Simulation summary

compound & symmetry & system & theory & remark & result \\
\hline
RuAsSe & P2₁/c & selenium-site iodine (I_Se), substituted fraction x = 1/12 & HSE06 & - & calculated widest DOS gap near the Fermi level EF 0.626 eV; calculated highest occupied to lowest unoccupied eigenvalue gap 0.000 eV \\
TlCr₅S₈ & C2/m & neutral missing sulfur atom (V_S) (site 3 of 4), 28-atom supercell & HSEsol & not the ground state & calculated widest DOS gap near the Fermi level EF 0.411 eV; calculated highest occupied to lowest unoccupied eigenvalue gap 0.343 eV; total spin moment per cell 32 μ_B; maximum local spin moment 3.373 μ_B \\
AcIrH6 & R-3m & - & HSE06 & - & calculated widest DOS gap near the Fermi level EF 4.018 eV; calculated highest occupied to lowest unoccupied eigenvalue gap 4.018 eV \\
LaGe2NbO8 & I-4 & neutral Nb vacancy, 60-atom cell & TM & doubtful & calculated widest DOS gap near the Fermi level EF 1.335 eV \\
wurtzite-stannite Cu₂CdSiSe₄ & - & copper-site tellurium (Te_Cu), substituted fraction x = 1/8 & r2SCAN+D3(BJ) & doubtful & calculated widest DOS gap near the Fermi level EF 0.429 eV \\
FrRbSb3 & Fmmm & neutral Fr-on-Rb antisite, 30-atom cell & LC-ωPBE & - & calculated widest DOS gap near the Fermi level EF 3.824 eV; calculated highest occupied to lowest unoccupied eigenvalue gap 3.824 eV \\
La₃CdAlS₇ & P6₃ & neutral antisite cadmium on the lanthanum sublattice (Cd_La), 24-atom supercell & GGA-PBEsol & - & calculated widest DOS gap near the Fermi level EF 2.019 eV; calculated highest occupied to lowest unoccupied eigenvalue gap 0.000 eV \\
CsCaInBr₆ & P312 & - & r²SCAN & - & calculated widest DOS gap near the Fermi level EF 3.417 eV; calculated highest occupied to lowest unoccupied eigenvalue gap 3.417 eV \\
Mg₂Pb₃S₃Se₂ & C2/m & - & r²SCAN & - & calculated widest DOS gap near the Fermi level EF 0.834 eV; calculated highest occupied to lowest unoccupied eigenvalue gap 0.834 eV \\
KIn₂ClBr₂ & I4/mmm & - & vdW-DF3-opt2 & - & calculated widest DOS gap near the Fermi level EF 1.646 eV; calculated highest occupied to lowest unoccupied eigenvalue gap 1.646 eV \\
Mg3Cd3S5Se & Pm & Al substituting for Mg (site 3 of 3), 1 in 6 & HSE06 & - & calculated widest DOS gap near the Fermi level EF 2.102 eV; calculated highest occupied to lowest unoccupied eigenvalue gap 0.000 eV \\
Ba2RuAlO6 & Fm-3m & - & HSE06 & not the ground state & calculated widest DOS gap near the Fermi level EF 1.834 eV; calculated highest occupied to lowest unoccupied eigenvalue gap 1.834 eV; maximum local spin moment 2.030 μ_B \\